Calculated properties

When SbCrO3 (R3c) is calculated with DFT-r2SCAN, the largest on-site spin moment is 2.786 μB.
When the rubidium manganese tin sulfide Rb2MnSnS4 (I-42m) is calculated with AM05, the largest on-site spin moment is 4.256 μB.
When EuAgSF (P4/nmm) is calculated with DFT-HSE06, the largest on-site spin moment is 6.866 μB.
We ran r2SCAN+rVV10 on the silver manganese tin sulfide Ag2MnSnS4 (I-42m) and found that its largest on-site spin moment is 4.343 μB.
We ran DFT (LDA) on the titanium silver fluoride TiAgF6 (P-1) (biaxially strained by +1.5% in the (001) plane) and found that its largest on-site spin moment is 0.568 μB.
When TiWS2Te2 (P-6m2) (under uniaxial strain of +1% in the [11-20] direction) is calculated with DFT (LDA), the largest on-site spin moment is 0.163 μB.
We ran DFT-r2SCAN on the manganese gallium sulfide MnGa2S4 (I-4) and found that its largest on-site spin moment is 4.355 μB.
We ran DFT (LDA) on the tin manganese sulfide SnMn2S6 (P-3m1) and found that its largest on-site spin moment is 2.892 μB.
We ran DFT-HSE06 on GdScO3 (Pnma) (+2% uniaxial strain along [100]) and found that its largest on-site spin moment is 6.931 μB, its strain energy Es is 3.823 meV atom⁻¹ and its uniaxial stress (tension positive) is 4.913 GPa.
When MgV2F6 (C2/m) is calculated with DFT (LDA) (remark: not the ground state), the largest on-site spin moment is 3.049 μB.
When the chromium cadmium indium fluoride CrCdInF6 (P312) is calculated with DD-RSH-CAM, the largest on-site spin moment is 2.928 μB.
When AgMnInS3 (P1) (-1% biaxial strain in the (001) plane) is calculated with Hartree-Fock, the largest on-site spin moment is 4.771 μB, the strain energy Es is 1.415 meV atom⁻¹ and the mean biaxial stress (tension positive) is -0.824 GPa.
We ran DFT-r2SCAN on the thallium cobalt chloride TlCoCl3 (P63/mmc) (biaxially strained by -0.8% in the (10-10) plane) and found that its largest on-site spin moment is 2.610 μB.
We ran DFT-HSE06 on the manganese calcium selenide MnCaSe2 (R-3m) (remark: not the ground state) and found that its largest on-site spin moment is 4.669 μB.
We ran DFT-r2SCAN on Cu2MnTiS2Se2 (Fmm2) (remark: not the ground state) and found that its largest on-site spin moment is 4.294 μB.
We ran DFT-PBEsol on NaFeO6Cl (P312) and found that its largest on-site spin moment is 1.567 μB.
When VTe2 (P-6m2) (+2% biaxial strain in the (0001) plane) is calculated with SOGGA, the largest on-site spin moment is 0.965 μB.
When the europium iron hydride Eu2FeH6 (Fm-3m) is calculated with DFT-HSE06, the largest on-site spin moment is 6.879 μB.
When SrMn2NAs (Cmcm) (in the CaMn2NAs lattice) is calculated with DFT-PBEsol, the largest on-site spin moment is 1.754 μB.
We ran DFT-r2SCAN on the manganese hafnium fluoride MnHfF6 (R-3) (in the MnTiF6 lattice) and found that its largest on-site spin moment is 4.421 μB.
We ran GAM on NiCN2 (R-3m) (biaxially strained by -1.5% in the (0001) plane) and found that its largest on-site spin moment is 1.276 μB, its strain energy Es is 2.816 meV atom⁻¹ and its mean biaxial stress (tension positive) is -2.496 GPa.
We ran HSE12 on the barium neodymium nitride BaNdN (P4/nmm) and found that its largest on-site spin moment is 3.021 μB.
We ran r2SCAN+D4 on SrCuO6I (P312) (under uniaxial strain of +1.5% in the [1-100] direction) and found that its largest on-site spin moment is 1.016 μB, its strain energy Es is 1.338 meV atom⁻¹ and its uniaxial stress (tension positive) is 2.125 GPa.
When the silver chromium bismuth chloride AgCr2BiCl8 (I422) is calculated with DFT-HSE06 (remark: not the ground state; doubtful: two programs disagree under PBEsol), the largest on-site spin moment is 3.604 μB.
When the barium copper nickel oxide Ba2CuNiO4 (C2/m) (biaxially strained by -3% in the (001) plane, cell otherwise fixed) is calculated with r2SCAN+rVV10, the largest on-site spin moment is 0.559 μB, the strain energy Es is 21.92 meV atom⁻¹ and the mean biaxial stress (tension positive) is -8.076 GPa.
We ran BEEF-vdW on Li2ReBr4Cl2 (P-1) (remark: not the ground state) and found that its largest on-site spin moment is 2.348 μB.
We ran MS1 on the Ta-Ir-Co-Al compound TaIrCoAl (R3m) and found that its largest on-site spin moment is 1.650 μB.
When the zinc rhodium fluoride ZnRhF6 (R-3) (biaxially strained by +0.8% in the (0001) plane) is calculated with r2SCAN+rVV10, the largest on-site spin moment is 0.640 μB.
When the sodium nickel oxide Na2NiO2 (P-3m1) is calculated with PBEsol+SOC, the largest on-site spin moment is 0.983 μB and the maximum absolute local orbital moment is 0.083 μB.
We ran DFT-PBEsol on the cesium copper aluminum fluoride CsCuAlF6 (C2) (in the CsAgAlF6 lattice) and found that its largest on-site spin moment is 0.712 μB.
When the sodium terbium oxide NaTbO2 (I41/amd) (biaxially strained by +1% in the (001) plane, cell otherwise fixed) is calculated with DFT-HSE06, the largest on-site spin moment is 5.883 μB.
We ran HISS on layered perovskite Rb2MnF4 and found that its largest on-site spin moment is 4.462 μB.